Computed values

Fe4Zn3 in #139
functional: r2SCAN
mean Bader basin volume (Fe): 12.1 Å³
mean Bader basin volume (Zn): 13.3 Å³

Ga2Ge2Sr in #62
functional: r2SCAN
mean Bader basin volume (Sr): 20.7 Å³
mean Bader basin volume (Ga): 19.7 Å³
mean Bader basin volume (Ge): 27.2 Å³

GaMgZn11 in #12
functional: r2SCAN
mean Bader basin volume (Mg): 7.2 Å³
mean Bader basin volume (Zn): 15.8 Å³
mean Bader basin volume (Ga): 17.1 Å³

AlRh5Sc4 in #123
functional: r2SCAN
mean Bader basin volume (Sc): 9.9 Å³
mean Bader basin volume (Rh): 22.4 Å³
mean Bader basin volume (Al): 6.8 Å³

TlNi2IrO6 in R3
functional: r²SCAN+U
mean Bader basin volume (Tl): 15.8 Å³
mean Bader basin volume (Ni): 8.8 Å³
mean Bader basin volume (Ir): 11.6 Å³
mean Bader basin volume (O): 11.2 Å³

FeO4Pb in #13
functional: r²SCAN+U
mean Bader basin volume (Pb): 13.5 Å³
mean Bader basin volume (Fe): 7.0 Å³
mean Bader basin volume (O): 12.2 Å³

Al2CuYb in #166
functional: r2SCAN
mean Bader basin volume (Yb): 16.7 Å³
mean Bader basin volume (Cu): 21.5 Å³
mean Bader basin volume (Al): 16.4 Å³

La2PtZn2 in #12
functional: r2SCAN
mean Bader basin volume (La): 24.7 Å³
mean Bader basin volume (Pt): 28.5 Å³
mean Bader basin volume (Zn): 22.8 Å³

AlCl6Sc in #5
functional: r²SCAN+rVV10
mean Bader basin volume (Sc): 9.5 Å³
mean Bader basin volume (Al): 4.2 Å³
mean Bader basin volume (Cl): 29.6 Å³

RbCrI3 in C2/c
functional: r²SCAN+U+rVV10
mean Bader basin volume (Rb): 31.1 Å³
mean Bader basin volume (Cr): 13.7 Å³
mean Bader basin volume (I): 48.4 Å³

langasite-type Ga5La3O14Sn
functional: r2SCAN
mean Bader basin volume (La): 18.9 Å³
mean Bader basin volume (Ga): 8.4 Å³
mean Bader basin volume (Sn): 9.8 Å³
mean Bader basin volume (O): 14.1 Å³

Nb4Te8Zn in #216
functional: r²SCAN+rVV10
mean Bader basin volume (Zn): 16.9 Å³
mean Bader basin volume (Nb): 16.0 Å³
mean Bader basin volume (Te): 33.7 Å³